Relaxed structures from a DFT study of these cases:
- bis(cyclopentadienyl)ruthenium adsorbed on TiN(111), with a full layer of NH in the places of the next N
- the reaction N-H* + RuCp2 → N-Ru(C5H5)* + CpH (RuCp2 = bis(cyclopentadienyl)ruthenium) on TiN(111), with a full layer of NH in the places of the next N

They can include metastable forms and reference structures, such as a clean host or a free molecule. Learned potentials proposed many of the starting structures, and made any amorphous part.

A slab (C5H16N48O12RuTi48), relaxed in r2SCAN+rVV10 with the first 48 atoms held:
130
Lattice="10.3475 0 0 -5.1737 8.9612 0 0 0 30" pbc="T T F"
O 1.725 0 6
O 6.898 0 6
O -0.862 1.494 6
O 4.312 1.494 6
O 1.725 2.987 6
O 6.898 2.987 6
O -0.862 4.481 6
O 4.312 4.481 6
O -3.449 5.974 6
O 1.725 5.974 6
O -0.862 7.468 6
O 4.312 7.468 6
Ti 3.449 0 6.95
Ti 8.623 0 6.95
Ti 0.862 1.494 6.95
Ti 6.036 1.494 6.95
Ti -1.725 2.987 6.95
Ti 3.449 2.987 6.95
Ti 0.862 4.481 6.95
Ti 6.036 4.481 6.95
Ti -1.725 5.974 6.95
Ti 3.449 5.974 6.95
Ti -4.312 7.468 6.95
Ti 0.862 7.468 6.95
N 0 0 8.17
N 5.174 0 8.17
N 2.587 1.494 8.17
N 7.761 1.494 8.17
N 0 2.987 8.17
N 5.174 2.987 8.17
N -2.587 4.481 8.17
N 2.587 4.481 8.17
N 0 5.974 8.17
N 5.174 5.974 8.17
N -2.587 7.468 8.17
N 2.587 7.468 8.17
Ti 1.725 0 9.389
Ti 6.898 0 9.389
Ti -0.862 1.494 9.389
Ti 4.312 1.494 9.389
Ti 1.725 2.987 9.389
Ti 6.898 2.987 9.389
Ti -0.862 4.481 9.389
Ti 4.312 4.481 9.389
Ti -3.449 5.974 9.389
Ti 1.725 5.974 9.389
Ti -0.862 7.468 9.389
Ti 4.312 7.468 9.389
N 8.627 0.006 10.61
N 0.861 1.496 10.615
N 6.034 1.491 10.606
N 3.442 2.988 10.611
N 8.622 2.985 10.617
N 0.865 4.481 10.617
N 6.037 4.48 10.61
N -1.719 5.967 10.612
N 3.453 5.975 10.606
N -4.308 7.471 10.61
N 0.864 7.466 10.609
N -1.728 8.959 10.61
Ti 2.588 1.484 11.831
Ti 7.741 1.478 11.837
Ti -0.003 2.994 11.846
Ti 5.167 2.979 11.811
Ti -2.585 4.483 11.842
Ti 2.611 4.49 11.838
Ti -0.002 5.975 11.842
Ti 5.181 5.981 11.835
Ti -2.58 7.457 11.822
Ti 2.598 7.471 11.813
Ti -5.165 8.956 11.831
Ti -0.009 8.96 11.834
N 4.311 1.494 13.049
N 6.915 2.98 13.045
N 4.328 4.478 13.048
N -3.44 5.984 13.05
N 1.722 5.956 13.046
N 4.311 7.468 13.049
N 1.719 8.946 13.048
N 1.715 0.017 13.057
N 9.48 1.495 13.05
N 1.725 2.992 13.051
N -0.866 4.488 13.078
N -0.876 7.465 13.05
Ti 6.002 4.471 14.217
Ti 0.888 7.492 14.217
Ti 6.029 1.494 14.275
Ti -1.712 2.979 14.344
Ti 3.452 2.984 14.271
Ti 0.865 4.466 14.345
Ti -1.737 5.995 14.289
Ti 3.452 5.983 14.277
Ti -4.307 7.465 14.283
Ti -1.723 8.955 14.283
Ti 3.451 8.96 14.272
Ti 0.827 1.559 14.369
N 0.012 2.967 15.336
N 2.597 1.494 15.355
N 7.745 1.48 15.355
N 5.183 2.991 15.352
N -2.542 4.481 15.447
N 2.607 4.487 15.355
N -0.024 5.937 15.446
N 5.188 5.963 15.352
N -2.589 7.471 15.373
N 2.579 7.462 15.353
N 0.003 8.943 15.352
N 5.168 8.953 15.355
H 7.13 4.528 16.207
H 0.27 6.545 16.207
H 5.199 0.038 16.365
H 2.616 1.5 16.37
H 7.761 1.493 16.369
H 5.143 2.986 16.367
H 2.594 4.474 16.369
H 5.132 5.971 16.366
H -2.583 7.457 16.388
H 2.602 7.498 16.367
H 5.155 8.945 16.37
Ru -0.761 4.308 16.688
H 0.523 2.236 18.145
C -0.037 3.143 18.321
H 8.19 2.406 18.443
C -1.462 3.231 18.43
C 0.52 4.455 18.427
H 1.569 4.711 18.43
C -1.786 4.623 18.583
C -0.579 5.37 18.583
H -2.781 5.037 18.675
H -0.503 6.445 18.677
